Compound  System  Method  Remark  ⁷¹Ga NMR quadrupolar coupling parameter C_Q [MHz]  Electric field gradient asymmetry parameter
reduced-density amorphous InGaZnO4 (ρ = 5.24 g cm⁻³)  Ga atom (neighbours O at 1.83, 1.85 and 1.94 Å; H at 1.59 Å; nearest metal Ga at 3.02 Å; 1.59 Å from the defect) at an O vacancy holding one H (charge +1; as H on metal; the missing O was bonded to 2 Ga and 1 Zn; nearest metals Ga at 1.8 Å, Zn at 2.0 Å, Ga at 2.7 Å, Zn at 3.1 Å and Zn at 3.6 Å)  r2SCAN  such values missed their lab check; a learned potential made the glass  16.7  0.84